Simulation summary

bare W(110), reaction MoCl5 → MoCl5* (between the inhibitors) at a full inhibitor layer of pinacolborane (bound by HBpin → BC6H12O2* + ½ H2; 2.7 per nm²), 1.48 nm² cell by r²SCAN+rVV10 (remark: not checked against measurements; the adsorbed precursor is ionized, so this holds only at about one per cell; the inhibitors move aside, over an unknown barrier; the top may be a constrained point on the way into the layer) → activation barrier (from the adsorbed state) 1.07 eV
amorphous TiO2 with 4.1 OH per nm², carrying the product of O-H* + Mo(PhEt)2 → O-Mo(PhEt)(PhEt·H)*, reaction Mo(PhEt)(PhEt·H)* + H2 → MoH(PhEt)(PhEt·H)* + H* (with that H on an atom that held the fragment), 1.46 nm² cell by optB88-vdW//r²SCAN+rVV10 (remark: not checked against measurements; a lower path may exist; one patch of a glass that a learned potential made; the precursor's own reaction is doubtful) → activation barrier (from the adsorbed state) 1.33 eV, transition-state energy (relative to the separated reactants) 1.21 eV
(101) face of α-cristobalite (SiO2) bearing 4.9 single silanol groups per square nanometer, reaction Ru(PhEt)(Et-chd) → Ru(PhEt)* + Et-chd (with further changes of bonds; Ru(PhEt)(Et-chd) = (1-ethyl-1,4-cyclohexadiene)(ethylbenzene)ruthenium), cell footprint 1.63 nm² by r²SCAN+rVV10 (remark: this method missed its lab check on barriers; a lower path may exist; other bonds change too; the saddle covers only part of the step; the saddle may be that of another motion) → activation barrier (from the adsorbed state) 1.85 eV, transition-state energy (relative to the separated reactants) 0.84 eV
clean TiN(100), reaction EtI → C2H4I* + H* (by C-H scission, with the H going to the surface's N; EtI = iodoethane), cell footprint 1.16 nm² by r²SCAN+rVV10 (remark: this method missed its lab check on barriers; a lower path may exist) → activation barrier (from the adsorbed state) 1.09 eV, transition-state energy (relative to the separated reactants) 0.38 eV
amorphous WO3 with 4.1 OH per nm² (a model of tungsten's native oxide), carrying the product of Mo(PhEt)2 → Mo(PhEt)* + PhEt, reaction Mo(PhEt)* + H2 → MoH(PhEt·H)*, cell footprint 1.46 nm² by optB88-vdW//r²SCAN+rVV10 (remark: not checked against measurements; a higher saddle may lie on the way; a lower path may exist; one patch of a glass that a learned potential made; the precursor's own reaction is doubtful) → activation barrier (from the adsorbed state) 0.57 eV, transition-state energy (relative to the separated reactants) 0.42 eV
a-InGaZnO4 with a surface OH coverage of 6.9 per nm², reaction Hf(OtBu)4 → Hf(OtBu)3* + OtBu* (with one of the surface's OH pulled off it and onto the Hf in the product's settled form; Hf(OtBu)4 = tetrakis(tert-butoxo)hafnium), cell footprint 2.33 nm² by optB88-vdW//r²SCAN+rVV10 (remark: r2SCAN+rVV10 missed its lab check on barriers; a lower path may exist; includes a rearrangement of the surface; one patch of a glass that a learned potential made; the adsorbed molecule has a nearly broken bond; the slab has a lower form) → activation barrier (from the adsorbed state) 1.56 eV
hydroxylated monoclinic HfO2(-111), with 2.3 terminal OH and 2.3 bridging OH per nm², reaction O-H* + MoCl5 → O-MoCl4* + HCl (with that O pulled off the surface), 1.31 nm² cell by HSE06-D3(BJ)//r²SCAN+rVV10 (remark: r2SCAN+rVV10 missed its lab check on barriers; a lower path may exist; includes a rearrangement of the surface; other bonds change too) → activation barrier (from the adsorbed state) 1.38 eV
pristine Mo(110), reaction [C6H6N]* + MoF6 → F* + [C6H6N]MoF5* at a full inhibitor layer of aniline (bound by aniline → C6H6N* + ½ H2; 2.6 per nm²), cell footprint 1.54 nm² by r²SCAN+rVV10 (remark: not checked against measurements; the adsorbed precursor is ionized, so this holds only at about one per cell) → activation barrier (from the adsorbed state) 0.70 eV
amorphous MoO3 with 4.1 OH per nm² (a model of molybdenum's native oxide), reaction O-H* + Mo(PhEt)2 → O-Mo(PhEt)(PhEt·H)* (Mo(PhEt)2 = bis(ethylbenzene)molybdenum), 1.46 nm² cell by r²SCAN+rVV10 (remark: this method missed its lab check on barriers; a higher saddle may lie on the way; a lower path may exist; one patch of a glass that a learned potential made; other bonds change too) → activation barrier (from the adsorbed state) 1.63 eV, transition-state energy (relative to the separated reactants) -1.08 eV
Si(110) covered by a monolayer of hydrogen (one atom bound to each uppermost Si), reaction Si-H* + MoOCl4 → Si-Cl* + MoHOCl3, cell footprint 1.25 nm² by optB88-vdW//r²SCAN+rVV10 (remark: r2SCAN+rVV10 missed its lab check on barriers; an electron probably moves on adsorption; the path was followed in a higher electronic state) → activation barrier (from the adsorbed state) 1.38 eV
bare Ru(0001), reaction C3H8N* + H2O → NMe3 + OH* at a full inhibitor layer of trimethylamine (bound by NMe3 → C3H8N* + ½ H2; 3.2 per nm²), 1.57 nm² cell by optB88-vdW//r²SCAN+rVV10 (remark: r2SCAN+rVV10 missed its lab check on layers' densities and losses; includes a rearrangement of the surface) → activation barrier (from the adsorbed state) 0.95 eV
amorphous Si3N4 with 4.3 NH2 and 4.3 NH per nm², carrying the product of N-H* + MoCp2H2 → N-MoH2(C5H5)* + CpH, reaction MoH2(C5H5)* + H2 → MoH3* + CpH, cell footprint 1.16 nm² by HSE06-D3(BJ)//r²SCAN+rVV10 (remark: not checked against measurements; a lower path may exist; includes a rearrangement of the surface; its edge-sharing tetrahedra may be unusually reactive; one patch of a glass that a learned potential made; the slab has a lower form) → activation barrier (from the adsorbed state) 0.70 eV
Ge(100)-(2×1), with one H on each dimer atom, reaction PH2(tBu) → PH2* + tBu* (PH2(tBu) = (tert-butyl)phosphine), 1.28 nm² cell by HSE06-D3(BJ)//r²SCAN+rVV10 (remark: r2SCAN+rVV10 missed its lab check on barriers; a higher saddle may lie on the way; a lower path may exist) → activation barrier (from the adsorbed state) 3.28 eV, transition-state energy (relative to the separated reactants) 2.80 eV
4H-SiC(0001):H (one Si–H bond per topmost Si), reaction Si-H* + Ru(PhEt)(Et-chd) → Si-Ru(Et-chd)(PhEt·H)* (Ru(PhEt)(Et-chd) = (1-ethyl-1,4-cyclohexadiene)(ethylbenzene)ruthenium), cell footprint 0.98 nm² by HSE06-D3(BJ)//r²SCAN+rVV10 (remark: r2SCAN+rVV10 missed its lab check on barriers; a higher saddle may lie on the way; a lower path may exist; crowded by its periodic images; on the hexagonally stacked one of this polytype's two terraces) → activation barrier (from the adsorbed state) 2.42 eV
a-Al2O3 with a surface OH coverage of 7.2 per nm², reaction C8H17S* + H2 → OctSH + H* at a full inhibitor layer of 1-octanethiol (bound by OctSH + OH* → C8H17S* + H2O; 4.5 per nm²), cell footprint 1.11 nm² by rev-vdW-DF2//r²SCAN+rVV10 (remark: r2SCAN+rVV10 missed its lab check on layers' densities and losses; one patch of a glass that a learned potential made; the slab has a lower form) → activation barrier (from the adsorbed state) 1.43 eV, transition-state energy (relative to the separated reactants) 1.40 eV, reaction energy (from the separated reactants to the adsorbed products) 0.74 eV, reaction energy (from the separated reactants to the separated products) 1.66 eV, desorption energy of the gaseous product 0.92 eV
model ruthenium native oxide, disordered RuO2 on Ru(0001), OH density 3.8 per nm², reaction O-H* + Mo(NtBu)2(NMe2)2 → O-Mo(NtBu)2(NMe2)* + HNMe2 (Mo(NtBu)2(NMe2)2 = bis(tert-butylimido)bis(dimethylamido)molybdenum), cell footprint 1.57 nm² by rev-vdW-DF2//r²SCAN+rVV10 (remark: r2SCAN+rVV10 missed its lab check on barriers; a lower path may exist; includes a change of the surface's moments; its electronic state is in doubt; one patch of a glass that a learned potential made) → activation barrier (from the adsorbed state) 0.70 eV